Computed values

polar orthorhombic HfO2 (space group 29) with cation-site Be at 3.12% and compensating O vacancies on 1.56% of the O sublattice, stress-free, one quasi-random Hf31BeO63 cell
functional: r²SCAN
remark: not checked against measurements
Hill bulk modulus: 204 GPa
Hill shear modulus: 108 GPa

polar orthorhombic (space group No. 29) Hf0.5Zr0.5O2 co-substituted with La (6.25% of cation sites) and Ce (3.12% of cation sites) plus compensating O-site vacancies (1.56% of O sites), stress-free, one quasi-random Zr15Hf14La2CeO63 cell
functional: LDA
remark: not checked against measurements
Hill bulk modulus: 218 GPa
Hill shear modulus: 99 GPa

polar orthorhombic (space group No. 29) Hf0.5Zr0.5O2 co-substituted with La (6.25% of cation sites) and Ti (3.12% of cation sites) plus compensating O-site vacancies (1.56% of O sites), stress-free, one quasi-random Zr15Hf14La2TiO63 cell
functional: LDA
remark: not checked against measurements
Hill bulk modulus: 213 GPa
Hill shear modulus: 100 GPa

Ce-substituted Pca2₁ HfO2, 12.5% of cation sites, stress-free, one quasi-random Hf28Ce4O64 cell
functional: LDA
remark: not checked against measurements
Hill bulk modulus: 233 GPa
Hill shear modulus: 108 GPa

Pca2_1 HfO2:Ce (6.25% of cation sites) with the dopants placed in successive adjacent cation planes perpendicular to the polar phase's c axis, stress-free, Hf30Ce2O64 cell
functional: r²SCAN+rVV10
remark: not checked against measurements
Hill bulk modulus: 224 GPa
Hill shear modulus: 115 GPa

polar orthorhombic (Pca21) Hf0.5Zr0.5O2 with Ga on 12.5% of the cation sites and compensating vacancies on 3.12% of the O sites, stress-free, one quasi-random Hf14Zr14Ga4O62 cell
functional: HSE06
remark: not checked against measurements; the polar phase is strongly distorted
Hill bulk modulus: 181 GPa
Hill shear modulus: 82 GPa

m-phase Hf0.5Zr0.5O2 (P21/c) containing aluminum at 12.5% and tantalum at 12.5% of all cations, stress-free, one quasi-random Hf12Zr12Al4Ta4O64 cell
functional: r²SCAN+rVV10
remark: not checked against measurements
Hill bulk modulus: 208 GPa
Hill shear modulus: 91 GPa

monoclinic (P21/c) HfO2 with Ce on 12.5% of the cation sites, with the dopants filling adjacent cation planes in turn, normal to the polar phase's c axis, stress-free, Hf28Ce4O64 cell
functional: r²SCAN+rVV10
remark: not checked against measurements
Hill bulk modulus: 164 GPa
Hill shear modulus: 91 GPa

ZrO2 in the tetragonal P42/nmc phase with 3.12% lutetium and 3.12% niobium substitution on the cation sublattice, stress-free, one quasi-random Zr30LuNbO64 cell
functional: r²SCAN+rVV10
remark: not checked against measurements
Hill bulk modulus: 193 GPa
Hill shear modulus: 73 GPa

polar orthorhombic (Pca21) Hf0.5Zr0.5O2 with Ba on 6.25% of the cation sites and Ta on 12.5% of the cation sites, stress-free, one quasi-random Hf13Zr13Ta4Ba2O64 cell
functional: LDA
remark: not checked against measurements
Hill bulk modulus: 204 GPa
Hill shear modulus: 100 GPa

Y- and Ta-codoped o-ZrO2 (Pca2₁), Y at 6.25% and Ta at 6.25% of the cation sublattice, stress-free, one quasi-random Zr28Y2Ta2O64 cell
functional: LDA
remark: not checked against measurements
Hill bulk modulus: 221 GPa
Hill shear modulus: 108 GPa

t-ZrO2 (space group P42/nmc) with 6.25% Y on cation sites, 1.56% compensating V_O and 1.56% uncompensated V_O, each per O site, stress-free, one quasi-random Zr30Y2O62 cell
functional: r²SCAN+rVV10
remark: not checked against measurements
Hill bulk modulus: 192 GPa
Hill shear modulus: 74 GPa

polar orthorhombic (Pca21) Hf0.5Zr0.5O2 with Y on 12.5% of the cation sites, Ti on 6.25% of the cation sites and compensating vacancies on 3.12% of the O sites, stress-free, one quasi-random Hf13Zr13Y4Ti2O62 cell
functional: HSE06
remark: not checked against measurements; the polar phase is strongly distorted
Hill bulk modulus: 207 GPa
Hill shear modulus: 92 GPa

FE-phase ZrO2 (Pca21) with [La] = 6.25% of cation sites, compensating [V_O] = 1.56% of O sites and the dopants filling consecutive cation c-planes one by one, stress-free, Zr30La2O63 cell
functional: r²SCAN
remark: not checked against measurements
Hill bulk modulus: 186 GPa
Hill shear modulus: 95 GPa

t-Hf0.5Zr0.5O2:Ba (P42/nmc) with 3.12% Ba on the cation sublattice and 1.56% charge-compensating V_O on the O sublattice, stress-free, one quasi-random Zr16Hf15BaO63 cell
functional: r²SCAN+rVV10
remark: not checked against measurements; the tetragonal cell is distorted, and is tetragonal only on average
Hill bulk modulus: 208 GPa
Hill shear modulus: 77 GPa

Ba- and Ta-codoped o-ZrO2 (Pca2₁), Ba at 3.12% and Ta at 6.25% of the cation sublattice, stress-free, one quasi-random Zr29Ta2BaO64 cell
functional: PBEsol
remark: not checked against measurements
Hill bulk modulus: 193 GPa
Hill shear modulus: 97 GPa